First-principles data

| Crystal | Symmetry | Theory | Result | observed |
|---|---|---|---|---|
| Mg3Pd7P2 | Cmmm | DFT (r2SCAN) | electrons per atom (filled shells, Pd 4d) 9.3; band centre from the Fermi level (filled shells, Pd 4d) -3.38 eV; electrons per atom (filled shells, P 3p) 3.7; band centre from the Fermi level (filled shells, P 3p) -4.80 eV | - |
| potassium bismuth oxide (K5BiO5) | C2, No. 5 | DFT (r2SCAN) | mean electron mass 0.56 m_e | - |
| BiB3O6 | Pca21 | DFT (r2SCAN) | electron mass (along c) 1.5 m_e; electron mass (along a) 2.3 m_e; electron mass (along b) 2.5 m_e | - |
| Ti-Cu-Al compound TiCu6Al6 | Immm, No. 71 | DFT (r2SCAN) | field gradient Vzz (Ti) -1.61 ×10²¹ V/m²; field gradient's asymmetry (Ti) 0.06; quadrupole coupling size (Ti) 9.59 MHz; highest NQR line (Ti) 2.06 MHz | - |
| ZnK2SiSe4 | Fddd, No. 70 | r2SCAN+rVV10 | mean electron mass 0.65 m_e | - |
| Cs-Bi compound Cs3Bi | Fm-3m, No. 225 | r2SCAN+rVV10 | elastic constant (C11) 14.0 GPa; elastic constant (C12) 10.8 GPa; elastic constant (C44) 11.6 GPa | - |
| Ca-Eu-Pd-Tl compound CaEuPd4Tl2 | P-6m2, No. 187 | DFT (r2SCAN) | volume 21 Å³/atom | - |
| sodium silver neptunium sulfide (Na3AgNp3S8) | R-3m, No. 166 | hybrid DFT (HSE06) | theoretical least direct gap 1.38 eV | - |
| sodium dysprosium bismuth sulfide (Na2DyBiS4) | P2/m, No. 10 | DFT (r2SCAN) | electron mass (along b) 0.23 m_e; electron mass (at 2° from a) 0.47 m_e; electron mass (at 2° from the normal to the ab plane) 3.1 m_e | - |
| barium calcium bismuth oxide (Ba2CaBiO6) | R-3, No. 148 | DFT (r2SCAN) | mean Bader charge (Ba) 1.60 e; mean Bader charge (Ca) 1.57 e; mean Bader charge (Bi) 2.60 e; mean Bader charge (O) -1.23 e | - |
| PrKGeSe4 | P2_1, No. 4 | r2SCAN+rVV10 | electrons per atom (filled shells, Se 4p) 4.6; band centre from the valence band top (filled shells, Se 4p) -1.80 eV | - |
| Ti-Pd-In compound Ti3Pd2In3 | P-62m, No. 189 | DFT (r2SCAN) | elastic constant (C11) 195 GPa; elastic constant (C12) 88.6 GPa; elastic constant (C13) 79.8 GPa; elastic constant (C33) 186 GPa; elastic constant (C44) 59.4 GPa | - |
| Ti-Co-Ga compound TiCo5Ga4 | P4/mmm, No. 123 | DFT (r2SCAN) | energy of formation -0.3 eV/atom | - |
| sodium scandium neptunium sulfide (Na2ScNpS4) | P2/m, No. 10 | DFT (r2SCAN) | mean Bader basin volume (Na) 9.3 Å³; mean Bader basin volume (Sc) 10.6 Å³; mean Bader basin volume (Np) 20.3 Å³; mean Bader basin volume (S) 31.8 Å³ | - |
| hafnium tantalum indium carbide (Hf2TaInC2) | P6_3/mmc, No. 194 | DFT (r2SCAN) | interband ε2 (3 eV) 14; interband ε2 (5 eV) 9.1 | - |
| VCaSeO6 | P-31c, No. 163 | DFT (r2SCAN) | mean spins with what they induce (V) 1 μB | - |
| Sn2SbSe | P4mm, No. 99 | r2SCAN+rVV10 | absorption of a small sphere in water (400 to 700 nm) 12 μm²/μm³; absorption of a small sphere in water (700 to 1350 nm) 2.9 μm²/μm³ | - |
| C16H13Br2NO | P2_1/m, No. 11 | r2SCAN+SOC | valence spin splitting 0.00 meV; valence spin splitting coefficient α 0.00 eV Å; conduction spin splitting 0.00 meV; conduction spin splitting coefficient α 0.00 eV Å | - |
| cesium thallium mercury selenide (Cs2Tl2HgSe4) | P-1, No. 2 | r2SCAN+rVV10 | mean Bader charge (Cs) 0.78 e; mean Bader charge (Tl) 0.43 e; mean Bader charge (Hg) 0.28 e; mean Bader charge (Se) -0.67 e | - |
| K3Ag2HP4O14 | P-1 | DFT (r2SCAN) | energy above hull 2 meV/atom; cohesive energy 4.66 eV/atom; density 3.22 g/cm³ | - |
| Y8RhAu2 | C2/m | DFT (r2SCAN) | mean Bader basin volume (Y) 20.8 Å³; mean Bader basin volume (Rh) 44.2 Å³; mean Bader basin volume (Au) 42.1 Å³ | - |
| ZrSbSe4 | C2/m, No. 12 | r2SCAN+rVV10 | electrons per atom (filled shells, Zr 4d) 2.6; electrons per atom (filled shells, Sb 5s) 1.7; band centre from the Fermi level (filled shells, Sb 5s) -9.23 eV; electrons per atom (filled shells, Sb 5p) 2.5; electrons per atom (filled shells, Se 4p) 4.5; band centre from the Fermi level (filled shells, Se 4p) -2.51 eV | - |
| hafnium tin carbide (Hf3SnC) | Cmcm, No. 63 | DFT (r2SCAN) | unscreened plasma energy of free electrons 3.91 eV; least unscreened plasma energy over polarisations 2.66 eV; lowest plasmon 18.47 eV; sunlight absorbed by an opaque piece 50 %; daylight through a 10 nm film 31 %; width of hyperbolic range 0.00 eV | - |
| zirconium sulfide (ZrS2) | P2_1/m, No. 11 | r2SCAN shifted to the HSE06 gap | refractive index at 589 nm (nearly perpendicular to the bc plane) 3.30; refractive index at 589 nm (along b) 3.39; refractive index at 589 nm (at 9° from c) 3.83 | ZrS2 (P-3m1): refractive index = 3.14 (in the basal plane) |